Computed values

formula	case	functional	remark	thermochemical threshold Eth(0 K) [eV]
Cl⁻ production by DEA to gas-phase SbH₂Cl with SbH₂ as the neutral fragment	-	CCSD(T)//ωB97X-D3(BJ)	not checked against measurements	-0.35
gas-phase dissociative electron attachment e⁻ + Nb(NtBu)(NEt2) → Nb(NEt2)⁻ + NtBu	-	ωB97M-V//ωB97X-D3(BJ)	not checked against measurements; a ground state's spin is unsure	4.46
gas-phase dissociative ionization e⁻ + InMe2(NH2) → InMe(NH2) + CH3⁺ + 2 e⁻	-	B2GP-PLYP-D3(BJ)//ωB97X-D3(BJ)	not checked against measurements	12.44
reaction TiCl₂(NH₃)(g) + e⁻ → TiCl(NH₃)⁻(g) + Cl(g)	-	PBE0-D3(BJ)//ωB97X-D3(BJ)	not checked against measurements	4.47
the gas-phase dissociative electron attachment e⁻ + TeMe(NCO) → TeMe + NCO⁻	-	PBE0-D3(BJ)//ωB97X-D3(BJ)	not checked against measurements	-0.84
electron-impact fragmentation of SOF₄ gas into the cation SF₄⁺ and the atomic anion O⁻	-	ωB97M-V//ωB97X-D3(BJ)	not checked against measurements	13.86
gas-phase ion-pair formation e⁻ + ZnMe(NEtMe) → ZnMe⁻ + NEtMe⁺ (rearranged) + e⁻	-	r2SCAN-D4//ωB97X-D3(BJ)	not checked against measurements	7.45
gas-phase dissociative electron attachment e⁻ + InH2(NHMe) → InH(NHMe) + H⁻	-	ωB97M-V//ωB97X-D3(BJ)	not checked against measurements	2.34
the gas-phase dissociative electron attachment e⁻ + WHCl2 → WCl2 + H⁻	-	r2SCAN-D4//ωB97X-D3(BJ)	not checked against measurements; a ground state's spin is unsure	2.27
Cl⁻ production by DEA to gas-phase SnCl₂Br₂ with SnClBr₂ as the neutral fragment	-	ωB97M-V//ωB97X-D3(BJ)	not checked against measurements	-0.08
gas-phase ion-pair formation e⁻ + BMe2(NMe3) → BMe(NMe3)⁺ + CH3⁻ + e⁻	-	CCSD(T)//ωB97X-D3(BJ)	not checked against measurements	8.90
reaction CoF(NH₂)(g) + e⁻ → CoF(g) + NH₂⁺(g) + 2e⁻	-	r2SCAN-D4//ωB97X-D3(BJ)	not checked against measurements; an electronic state is unsure; a ground state's spin is unsure	14.67
electron-impact fragmentation of SiH₂I₂ gas into the cation SiHI₂⁺ and the atomic anion H⁻	-	ωB97M-V//ωB97X-D3(BJ)	not checked against measurements	10.28
reaction InF₃(CO)(g) + e⁻ → InF₃⁻(g) + CO(g)	-	ωB97M-V//ωB97X-D3(BJ)	not checked against measurements	-2.01
gas-phase electron-impact dissociative ionization e + MoO₂Cl(OH) → MoOCl(OH)⁺ + O + 2e	-	PBE0-D3(BJ)//ωB97X-D3(BJ)	not checked against measurements	14.70
reaction C₆F₁₄(g) + e⁻ → CF₃CFCF₂CF₂CF₂CF₃⁻(g) + F(g)	parent molecule: perfluorohexane	r2SCAN-D4//ωB97X-D3(BJ)	not checked against measurements	2.13
gas-phase dissociative ionization e⁻ + InMeF → InF⁺ + CH3 + 2 e⁻	-	PBE0-D3(BJ)//ωB97X-D3(BJ)	not checked against measurements	10.45
the gas-phase dissociative electron attachment e⁻ + ZrCl2(OEt) → ZrCl2 + OEt⁻	-	B2GP-PLYP-D3(BJ)//ωB97X-D3(BJ)	not checked against measurements	3.77
the gas-phase ion-pair formation e⁻ + RuH2(CO)4 → RuH(CO)4⁺ + H⁻ + e⁻	-	PBE0-D3(BJ)//ωB97X-D3(BJ)	not checked against measurements	9.36
O⁺ fragment ion production via e⁻ + CF₃NO → CF₃N + O⁺ + 2e⁻ in the gas phase	parent molecule: trifluoronitrosomethane	PBE0-D3(BJ)//ωB97X-D3(BJ)	-	18.69
the gas-phase dissociative ionization e⁻ + TiF4(OMe2) → TiF3(OMe2) + F⁺ + 2 e⁻	-	B2GP-PLYP-D3(BJ)//ωB97X-D3(BJ)	not checked against measurements	22.78
gas-phase dissociative electron attachment e⁻ + GaH2(OEt) → GaH(OEt)⁻ + H	-	CCSD(T)//ωB97X-D3(BJ)	not checked against measurements	1.83
gas-phase dissociative electron attachment e⁻ + SiMe2(OSiMe3) → SiMe2⁻ + OSiMe3	-	r2SCAN-D4//ωB97X-D3(BJ)	not checked against measurements	4.01
the gas-phase dissociative ionization e⁻ + HfMeF3 → HfMeF2⁺ + F + 2 e⁻	-	r2SCAN-D4//ωB97X-D3(BJ)	not checked against measurements	14.37
gas-phase dissociative electron attachment e⁻ + InMe2(nPr) → InMe2⁻ + nPr	-	ωB97M-V//ωB97X-D3(BJ)	not checked against measurements	1.32
reaction TaO(NH₂)(g) + e⁻ → TaO(g) + NH₂⁺(g) + 2e⁻	-	r2SCAN-D4//ωB97X-D3(BJ)	not checked against measurements	15.20
Br⁺ fragment ion production via e⁻ + SnF₃Br → SnF₃ + Br⁺ + 2e⁻ in the gas phase	-	B2GP-PLYP-D3(BJ)//ωB97X-D3(BJ)	not checked against measurements	14.71
gas-phase dissociative ionization e⁻ + GaEtCl2 → GaEtCl⁺ + Cl + 2 e⁻	-	r2SCAN-D4//ωB97X-D3(BJ)	not checked against measurements	11.27
reaction ScCl₃(CO)(g) + e⁻ → ScCl₃⁻(g) + CO(g)	-	PBE0-D3(BJ)//ωB97X-D3(BJ)	not checked against measurements	-1.17
gas-phase dissociative ionization e⁻ + RuCp(dmpd) → RuCp⁺ + dmpd + 2 e⁻	dmpd: 2,4-dimethylpentadienyl	r2SCAN-D4//ωB97X-D3(BJ)	not checked against measurements	10.82
reaction Fe(C₂H₄)(CO)₄(g) + e⁻ → Fe(C₂H₄)(CO)₃(g) + CO⁺(g) + 2e⁻	-	r2SCAN-D4//ωB97X-D3(BJ)	not checked against measurements; the double hybrid and the other functionals disagree; a ground state's spin is unsure	15.57
gas-phase dissociative ionization e⁻ + GaH2Me → GaHMe⁺ + H + 2 e⁻	-	ωB97M-V//ωB97X-D3(BJ)	not checked against measurements	9.80